- Rh2Si (Pnma), Co2Si prototype, b < a < c setting, [001] tensile loading, other stresses relaxed to zero: DFT (r2SCAN) (remark: not checked against measurements) critical engineering strain ε_c at peak tensile stress 20 %
- cubic Y2O3 (Ia-3), Ge_Y-V_O complex, charge -2, spin 1/2, on the Y site with 6 O at a mean 2.28 Å, about C1 symmetry, nucleus: O with 1 Ge at 1.93 Å and 3 Y at 2.23 to 2.34 Å, 1.93 Å from the atom with the most spin: r²SCAN on HSE06 geometries C_Q(¹⁷O) -4.83 MHz, net unpaired spin inside the atomic Voronoi polyhedron 0.059 electrons
- gas-phase dissociative ionization e⁻ + Ta(NtBu)Br → TaBr⁺ + NtBu + 2 e⁻: CCSD(T)//ωB97X-D3(BJ) (remark: not checked against measurements; a ground state's spin is unsure) thermodynamic energy threshold E_thr at 0 K 13.57 eV
- In-Zn-O in the amorphous phase (In:Zn at. ratio 5:1), Zn atom (neighbours O at 1.91, 1.91, 2.04 and 2.09 Å; nearest metal Zn at 2.68 Å), pristine, quenched model 3: DFT (r2SCAN) (remark: not checked against measurements; a learned potential made the glass) initial-state Zn 1s core-level binding energy shift relative to the Zn average in the defect-free film -0.07 eV
- one chlorine atom on suspended monolayer 1H-WSe2 with a single top-side selenium vacancy: transition-state theory on RPBE-D3(0) on r²SCAN+rVV10 geometries (remark: not checked against measurements; bonds of the sheet break open; the atom probably desorbs more easily than it passes; rough, by a factor of ten or more; no tunnelling) lg k (s⁻¹) for through-sheet crossing from the site reached on landing from above, 25 °C -101.0, lg k (s⁻¹) for through-sheet crossing from the site reached on landing from above, 400 °C -37.7
- bare monoclinic HfO2(001), surface Hf atom (bonded to 5 O, and to 2 Cl of the adsorbate; 0.8 Å below the adsorbate-free surface's top heavy atom) beside intact adsorbed Si2Cl6, coverage 0.95 per nm²: HSE06 ΔSCF on r²SCAN+rVV10 geometries (remark: its lab check passed, but had no case like this; the surface is metastable, as it has a lower form; its calibration, in a metal, may not carry over; at best metastable, as a reacted form is lower; less sure for a transition metal in a compound) binding energy E_b of the hafnium 4f7/2 level with respect to the vacuum level of the surface without adsorbates (calibrated to one measured line) 22.26 eV
- (101) face of alpha-cristobalite SiO2 carrying 4.9 hydroxyls per square nanometre as single silanols, O atom (in C7H9O3Ru; bonded to O and C; one of 2 alike) of the adsorbed product of the step O-Ru(EtCp)* + O3 → O-Ru(EtCpO3)* (earlier: Ru(EtCp)(dmpd) binds at O-H and loses dmpd as Hdmpd; dmpd = 2,4-dimethylpentadienyl), surface coverage 0.61 nm⁻²: r²SCAN ΔSCF on r²SCAN+rVV10 geometries (remark: not checked against measurements; the product may have lower forms) O 1s core-level shift in the initial-state approximation (referenced to O bonded to O in gas-phase O3) -0.89 eV
- cyclo[CH(SiH)CHCHCHCH] adsorbate on the Si/Ti-terminated (131) surface of C54-phase TiSi2 (axis setting a < b < c): rev-vdW-DF2 (remark: this method missed its lab check; some starts fell apart, so it may be short-lived) ΔE_f (vs. SiH4(g), CH4(g), H2(g)) 3.88 eV
- α-Al2O3 (R-3c), Mg on Al's site next to Zn on Al's site, charge 0, spin 1, about C1 symmetry, nucleus: O with 3 Al at 1.85 to 1.98 Å and 1 Zn at 1.93 Å, 2.89 Å from the atom with the most spin: PBEsol on HSE06 geometries ¹⁷O isotropic hyperfine coupling constant -7.25 MHz, anisotropic part b of the ¹⁷O hyperfine interaction (A∥ = a_iso + 2b) -12.1 MHz, C_Q(¹⁷O) -4.08 MHz, net unpaired spin inside the atomic Voronoi polyhedron 0.148 electrons
- Ru2Al3 (I4/mmm), Br trapped at a vacancy of Ru, Br next to 4 Ru and 5 Al, one Al atom moved from its own site to a site of Ru, including the vacancy's formation, Br taken from HBr with release of H2, removed Ru referred to the pure element: r²SCAN+rVV10 on rescaled r²SCAN geometries (remark: not checked against measurements) solution energy E_sol excluding zero-point energy 4.75 eV, solution energy including r2SCAN zero-point energy 4.76 eV
- the reaction SiH2N(CH3)2* → SiHN(CH3)2* + H* on Mo/Si-terminated tetragonal MoSi2(110): harmonic transition-state theory on rev-vdW-DF2 (remark: this method missed its lab check on barriers) log10 of the forward rate coefficient in s⁻¹ at 200 °C 11.1, log10 of the forward rate coefficient in s⁻¹ at 300 °C 11.6, log10 of the forward rate coefficient in s⁻¹ at 400 °C 12.0, common logarithm of the rate constant of the back reaction in s⁻¹ per site, at 300 °C and unit coverages 10.7
- Ti₁/h-BN monolayer (single adatom): HSE06+D3(BJ)//r²SCAN+rVV10 (remark: the same calculation in r2SCAN+rVV10 missed its lab check on metal adatoms) adatom adsorption energy E_ads (gas-phase atom as zero, negative if bound) -0.669 eV
- gas-phase protolysis SiH(CH3)3 + CH3C(O)OH → Si(CH3)3(OC(CH3)(O)) + H2: CCSD(T)//ωB97X-D3(BJ) enthalpy of reaction at 298 K -97.8 kJ mol⁻¹
- aqueous reduction reaction [WO2F2(OH)2]²⁻ + e⁻ ⟶ [WO2F2(OH)2]³⁻: r²SCAN-D4/SMD//B3LYP-D4 with no outer waters and a literature proton hydration energy (remark: the same calculation in ωB97M-V/SMD missed its lab check; the method's mean absolute error on like measurements is 0.26 V) standard electrode potential relative to the standard hydrogen electrode (SHE) -2.55 V
- Ga-Zn-O in the amorphous phase (Ga:Zn at. ratio 1:5), O atom (bonded to 1 Ga and 3 Zn; 3.93 Å from the defect) at an O vacancy holding one H (charge -1; as H on metal; the missing O was bonded to 1 Ga and 3 Zn; nearest metals Ga at 1.6 Å, Zn at 1.7 Å, Zn at 2.1 Å, Zn at 2.2 Å and Zn at 3.0 Å): LAK on r²SCAN geometries (remark: such values missed their lab check; a learned potential made the glass; it may ionize in a larger cell; metals trap two of the electrons, and in HSE06 such forms are almost never as stable as charge +1) ¹⁷O QCC (C_Q) -3.50 MHz
- H interstitial near the HfO2/GaN(0001) interface, 2.5 Å into the GaN from interface 1, the Ga face, (0001), of GaN against HfO2, bonded to 1 N at charge +1, bonded to 3 Ga at charge -1, Fermi level at the VBM of GaN, against H2 molecules: hybrid DFT (HSE06) (remark: one site in one model; not checked against measurements) E_f (q = +1) -0.80 eV, E_f (q = 0) 2.99 eV, E_f (q = -1) 4.89 eV